* h-BN (space group P63/mmc), O on N's site next to a vacancy of B, at the measured lattice, charge -2, atom: O with 2 B at 1.37 Å, part of the defect: r2SCAN net Bader charge on O in the ground state -1.59 e